DFT results

Compound  Space group  Theory  Remark  Result
orthorhombic tantalum pentafluoride  Pnma, #62  r2SCAN+rVV10 shifted to the HSE06 gap  -  refractive index n_a at 589 nm 1.51; refractive index along the b axis at 589 nm 1.54; refractive index n_c at 589 nm 1.49
monoclinic KBaSiO4H  P21, #4  r²SCAN  -  electric field gradient V_zz at Si 3.78 ×10²¹ V/m²; asymmetry parameter η of the Si EFG tensor 0.35
tetragonal copper molybdenum selenide Cu2MoSe4  I-42m, #121  r2SCAN+rVV10  -  B/G 1.52; v_l 3.20 km/s; v_t 1.89 km/s; v_m 2.10 km/s; Debye characteristic temperature 219 K; minimum phonon thermal conductivity 0.48 W/mK
cubic barium hexaboride  Pm-3m, #221  r²SCAN  -  Ba 5d PDOS at E_F (states/eV/Ba atom) 0.012; B 2p PDOS at E_F (states/eV/B atom) 0.009
tetragonal La8Si5Bi  I-4, #82  r²SCAN  -  elastic modulus c11 96.2 GPa; elastic modulus c12 28.2 GPa; elastic modulus c13 28.0 GPa; elastic modulus c33 105 GPa; elastic modulus c44 26.1 GPa; elastic modulus c66 24.4 GPa
monoclinic rubidium palladium bromide Rb3PdBr6  P21/c, #14  r2SCAN+rVV10  -  formation energy from the elements -1.31 eV atom⁻¹
tetragonal molybdenum chromium silicide MoCrSi4  P4/mmm, #123  r²SCAN  metallic, and in good metals electrons carry most of the heat  B/G 1.12; v_l 9.06 km/s; v_t 5.78 km/s; v_m 6.35 km/s; Debye characteristic temperature 814 K; minimum phonon thermal conductivity 2.1 W/mK
monoclinic Y2SrSi3O10  P21/m, #11  r²SCAN  -  density 4.01 g cm⁻³
Sc3Rh2Ga3Ge  P-62m  r²SCAN  -  shortest Rh–Ga distance 2.59 Å; shortest Ga–Ge distance 2.65 Å; shortest Sc–Ge distance 2.80 Å
tetragonal Zn2OS  I-42d, #122  r²SCAN  -  3d-projected electron count per Zn site in the occupied bands 10; barycentre of the filled part of the Zn 3d band referenced to the valence band edge E_v -5.63 eV; 2p-projected electron count per O site in the occupied bands 5.4; barycentre of the filled part of the O 2p band referenced to the valence band edge E_v -3.47 eV; 3p-projected electron count per S site in the occupied bands 5.2; barycentre of the filled part of the S 3p band referenced to the valence band edge E_v -2.41 eV
Sc5Pt6Sn  Immm  r²SCAN  -  computed E_gap 0.00 eV
triclinic Pd-Cu-Au compound Pd2Cu2Au5  P-1, #2  r²SCAN  -  electric field gradient V_zz at Pd 1.19 ×10²¹ V/m²; asymmetry parameter η of the Pd EFG tensor 0.21; magnitude of the Pd quadrupole coupling constant 19.0 MHz; highest-frequency Pd NQR line 5.65 MHz; electric field gradient V_zz at Cu -1.51 ×10²¹ V/m²; asymmetry parameter η of the Cu EFG tensor 0.10